DFT results

crystal, space group, system, functional, remark, result
Sc3CoAu2, "P4/mmm, No. 123", -, LDA, -, density of electronic states g(E) within roughly 0.4 eV on either side of the Fermi level 0.810 states/eV per atom; spin polarization near EF -0.17 %; max. atomic spin moment ms 0.356 μB
Hf2NiAl3, P63/mmc, -, optB86b-vdW, -, density of electronic states g(E) within roughly 0.4 eV on either side of the Fermi level 0.837 states/eV per atom
TaW3SSe7, Pm, "neutral Se interstitial, 24-atom cell", HSE06, "doubtful: the cells may differ in a second way, such as a distortion that only some of them made, so their differences needn't come from the stated change", density of electronic states g(E) within roughly 0.4 eV on either side of the Fermi level 0.168 states/eV per atom
Ag2ClF2, "Fddd, No. 70", "substitutional selenium impurity at the chlorine site, site fraction 1/6", HSE06, "doubtful: the cells may differ in a second way, such as a distortion that only some of them made, so their differences needn't come from the stated change", density of electronic states g(E) within roughly 0.4 eV on either side of the Fermi level 0.320 states/eV per atom
ScPt2Zn3, "P6/mmm, No. 191", "neutral vacant scandium site, 36-atom supercell", r²SCAN+SOC, -, density of electronic states g(E) within roughly 0.4 eV on either side of the Fermi level 0.449 states/eV per atom
AuSnSb, "F-43m, No. 216", -, AM05, -, density of electronic states g(E) within roughly 0.4 eV on either side of the Fermi level 0.370 states/eV per atom
NbRu2NiAl2, "Amm2, No. 38", "substitutional gallium impurity at the aluminum site (next to 4 Al, 2 Nb, 4 Ni and 4 Ru), doped with 25% gallium", r²SCAN+SOC, -, density of electronic states g(E) within roughly 0.4 eV on either side of the Fermi level 0.533 states/eV per atom
Sr2Mg4SnGe3, "C222, No. 21", "substitutional barium impurity at the strontium site, site fraction 1/6", r²SCAN+SOC, doubtful, density of electronic states g(E) within roughly 0.4 eV on either side of the Fermi level 0.184 states/eV per atom
La2Cu6P3, "P31m, No. 157", "neutral phosphorus-on-copper antisite (7-fold site), 33-atom supercell", r2SCAN, -, density of electronic states g(E) within roughly 0.4 eV on either side of the Fermi level 0.327 states/eV per atom
Hf2Ta2C3N, "Pmmm, No. 47", -, mBEEF, -, density of electronic states g(E) within roughly 0.4 eV on either side of the Fermi level 0.219 states/eV per atom
Mg6ZnIn2, P-62m, "neutral In-on-Mg antisite (13-fold site), 27-atom cell", HSE06, -, density of electronic states g(E) within roughly 0.4 eV on either side of the Fermi level 0.344 states/eV per atom
YHf5In8, "P4/mbm, No. 127", long dopant–dopant distance, r²SCAN+SOC, -, density of electronic states g(E) within roughly 0.4 eV on either side of the Fermi level 0.599 states/eV per atom